Within ωB97M-V//ωB97X-D3(BJ), the gas-phase dissociative ionization e⁻ + SeMe(tBu) → SeMe + tBu⁺ + 2 e⁻ (remark: not checked against measurements) is found to have a thermochemical threshold energy at 0 K of 9.04 eV.

Ag migration by the interstitial mechanism in Si2N2O (Cmc21) (path: the lowest for long-range travel along one line, charge +1) was studied in PBEsol (remark: not checked against measurements), where its lowest principal value of the saddle's elastic dipole less the ground state's orientation average (positive if it expands the crystal) equals 1.9 eV, its middle principal value of the saddle's elastic dipole less the ground state's orientation average (positive if it expands the crystal) equals 2.5 eV and its highest principal value of the saddle's elastic dipole less the ground state's orientation average (positive if it expands the crystal) equals 9.3 eV.

O2 on non-hydrogen-terminated diamond(100)(2×1) with symmetric dimer rows (adsorbed without dissociation, 0.99/nm²) was studied in r²SCAN+rVV10 (remark: at best metastable, as a reacted form is lower in r2SCAN+rVV10), where its net Bader charge on the adsorbate equals -1.01 e, its vacuum level shift on adsorption equals 0.36 eV and its magnitude of the adsorbate's Hirshfeld spin moment equals 0.00 μB.

One H2O molecule in amorphous ZrSiO4 network (at one cell's bottleneck, in a ring of 1 Zr, 6 Si and 7 O atoms, centred 1.88 Å from the nearest atom of the undisturbed glass, closest contact H to O 1.92 Å) was studied in r²SCAN+rVV10 (remark: a learned potential made the glass; for the intact gas, which may also react with the glass; a lower path may be missing), where its length of the hop over the barrier equals 1.9 Å, its largest net move of an atom of the glass in the hop over the barrier equals 0.5 Å, its barrier of that single hop from its shallower side (at coarser settings) equals 0.04 eV and its barrier of that single hop from its deeper side (at coarser settings) equals 0.76 eV.

An aluminum atom occupying an indium lattice site adjacent to a gallium atom occupying an indium lattice site (Al_In–Ga_In) in bixbyite In2O3 (Ia-3, no. 206) (charge +1, spin 1/2, on the In site with 6 O at a mean 2.18 Å and the In site with 6 O at a mean 2.19 Å, about C1 symmetry, nucleus: O with 1 Al at 2.05 Å, 1 Ga at 2.06 Å and 2 In at 2.30 to 2.36 Å, 2.53 Å from the atom with the most spin) was studied in r²SCAN on HSE06 geometries, where its quadrupole coupling eQVzz/h of ¹⁷O equals 4.10 MHz and its net spin on the atom (in its Voronoi cell) equals 0.135 electrons.

Ta on Sn's site next to a vacancy of Sn in rutile SnO2 (P42/mnm) (charge -2, spin 1/2, about C1 symmetry, nucleus: Ta with 6 O at 1.82 to 2.15 Å, part of the defect, 5.03 Å from the atom with the most spin) was studied in DD-PBE0 on HSE06 geometries (remark: transition-metal guests' couplings missed their lab check; the PAW potential made test molecules' isotropic parts too large; the isotropic part lacks core polarization), where its isotropic ¹⁸¹Ta hyperfine coupling a equals -0.16 MHz.

Within HSE06 on r²SCAN geometries, a Ga atom (with a share of the trapped electrons; neighbours O at 1.89, 1.92 and 1.95 Å; nearest metal Ga at 2.46 Å; 4.03 Å from the defect) at interstitial H (charge -1; as a hydroxyl; nearest metals In at 2.7 Å, In at 2.9 Å, Ga at 3.1 Å, Ga at 3.2 Å and In at 3.2 Å) in amorphous In-Ga-Zn oxide (In:Ga:Zn = 1:2:1) (remark: such values missed their lab check; a learned potential made the glass; metals trap two of the electrons, and in HSE06 such forms are almost never as stable as charge +1; includes a lasting rearrangement of the glass) is found to have a quadrupole coupling C_Q of ⁷¹Ga of -27.5 MHz and a field-gradient asymmetry η of 0.65.

Sn on Si's site next to Sn on Si's site in alpha-quartz SiO2 (P3221) (charge -1, spin 1/2, about C1 symmetry, nucleus: O with 2 Sn at 1.97 to 2.03 Å, with the most spin) was studied in HSE06 (remark: a lower, rearranged state exists), where its isotropic ¹⁷O hyperfine coupling a equals -106 MHz, its axial ¹⁷O hyperfine coupling b (A∥ = a + 2b) equals -60.8 MHz, its quadrupole coupling eQVzz/h of ¹⁷O equals 6.12 MHz, its field-gradient asymmetry η equals 0.26, its net spin on the atom (in its Voronoi cell) equals 0.350 electrons and its net s spin on the atom (in its PAW sphere) equals 0.014 electrons.

A neutral Sb atom on N's site in bare InN(10-10) surface (1.61 nm² supercell) was studied in r²SCAN+rVV10, where its mean length of the Sb atom's bonds to the host (in the top atomic layer) equals 2.79 Å, its mean length of the Sb atom's bonds to the host (in the second atomic layer) equals 2.78 Å, its mean length of the Sb atom's bonds to the host (in the fourth atomic layer) equals 2.63 Å and its mean length of the Sb atom's bonds to the host (in the sixth atomic layer) equals 2.62 Å.

Within PBEsol ΔSCF on r²SCAN+rVV10 geometries, a Mg atom (in C5H5Mg; bonded to 5 C, and to 3 O of the surface) of the adsorbed product of the step O-H* + MgCp2 → O-Mg(C5H5)* + CpH on hydroxylated (001) surface of monoclinic HfO2 with 7.6 bridging OH groups per nm² (surface coverage 0.95 nm⁻²) (remark: its lab check passed, but had no case like this; its calibration, in a metal, may not carry over; the product may have lower forms) is found to have a core-level Mg 2p3/2 binding energy (from the vacuum level of the adsorbate-free surface, calibrated to one measured line) of 54.78 eV.

Within DD-PBE0 on HSE06 geometries, Ge on Al's site next to Mg on Al's site in alpha-Al2O3 (R-3c) (charge +1, spin 1/2, about C1 symmetry, nucleus: Ge with 6 O at 1.86 to 1.95 Å, part of the defect, 4.0 Å from the atom with the most spin) (remark: HSE06, which gave the structure, may spread the hole too far) is found to have a quadrupole coupling eQVzz/h of ⁷³Ge of -6.57 MHz and a net spin on the atom (in its Voronoi cell) of 0.000 electrons.

Within BEEF-vdW on rev-vdW-DF2 geometries, an ordered monolayer of the thiol C12H23F3S (R-SH → RS* + H*, R = 12,12,12-trifluorododecyl, H* on a surface anion) on unmodified AlN (10-10) surface (remark: not checked against measurements; a small difference, which magnifies errors) is found to have a reaction energy per added molecule (on going from 2.59 to 3.24 per nm², negative if favourable) of -3.9 eV and a reaction energy per added molecule (on going from 3.24 to 4.32 per nm², negative if favourable) of -2.9 eV.

Within DD-RSH-CAM, a nickel atom occupying a titanium lattice site (Ni_Ti) in cubic SrTiO3 (remark: this charge state isn't settled) is found to have a distance from the Ni atom to its nearest neighbour, O (charge +2) of 1.89 Å, a displacement of the Ni atom from the lattice site (charge +2) of 0.29 Å, a distance from the Ni atom to its nearest neighbour, O (charge +1) of 1.90 Å and a displacement of the Ni atom from the lattice site (charge +1) of 0.25 Å.

an added boron atom in amorphous WN (single cell, transition state limiting the easiest percolating path, nearest neighbors N 1.43 Å and W 2.11, 2.43, 2.55, 2.59, 2.69 Å, ZPE not included) was studied in r²SCAN (remark: not checked against measurements; a most stable site has a host atom moved to another place, and a lower one may have been missed; one hop may have a higher saddle; an unconverged hop may be higher; for H in metallic glasses such barriers are mostly above the measured ones; a learned potential made the glass), where its activation energy of diffusion equals 3.65 eV.

Within PBE0-D3(BJ)/SMD//B3LYP-D4, the aqueous cleavage of the Si-C bond of SiF3-CH2F (a cluster model of a low-k film, as made or after a plasma) by water (3 further explicit waters, in pure water, associative path) (remark: this method missed its lab check) is found to have a Gibbs energy barrier at 25 °C (largest rise from the reactants or any minimum reached first) of 125.4 kJ/mol and a log10 of the Eyring rate per bond in s⁻¹ (25 °C, in pure water) of -9.2.

Cu substituting for Si at the coincidence interface of B20 CoSi(001) with Ti-terminated TiN(111) (one solute atom per 1.15 nm², matched at 6:15 surface cells, rotated by 0°, TiN strained by 1.5% and -2.4%) was studied in r²SCAN (remark: this method missed its lab check; an idealized interface, with no sites tried inside the TiN; r2SCAN probably overstates its magnetism; the host has moments that may be an artifact; the interface was relaxed in a higher electronic state; the conductor would break within itself first), where its Rice-Wang change in the work of separation per solute atom (negative if embrittling) (solute on the CoSi fracture surface) equals 0.60 eV and its change in the work of separation per area (solute on the CoSi fracture surface) equals 0.08 J/m².